Simulation summary

* Ca3ErGa2 (space group Pmc21): PBEsol, quasi-harmonic to first order αL (directional mean, 300 K, PBEsol) 16.2 ppm/K, average linear thermal expansion coefficient from 300 to 1000 K calculated with PBEsol 16.8 ppm/K, Grüneisen γ (PBEsol, 300 K) 1.04, PBEsol thermal pressure coefficient at 300 K 1.58 MPa/K
* Na2KBP2 (space group I4/mmm, #139): r2SCAN+rVV10 cell volume per atom 25.3 Å^3/atom